Computed values

DSH predicts that Nb2Tl5S4Br9 (No. 12) has a calculated max. energy gap near E_F of 3.432 eV and a calculated HOMO-LUMO gap of 3.432 eV.
hybrid DFT (HSE06) gives the (110) face of CaYAuGe (calcium yttrium gold germanide) (No. 216) (7.5 Å thick film) a calculated VBM–CBM gap of 0.0 eV.
Measurements on undoped Cu2O (cubic, Pn-3m) find a band gap of 2.17 eV (298 K). vdW-DF-cx gives Ga_Cu in Cu2O (copper oxide) (No. 224) (substituted fraction x = 1/16) a calculated max. energy gap near E_F of 0.587 eV and a calculated HOMO-LUMO gap of 0.587 eV.
SevenNet-0 (machine-learned potential) gives In2GaAl2As5 (indium gallium aluminum arsenide) (No. 5) a Debye temperature (elastic) of 252.7 K.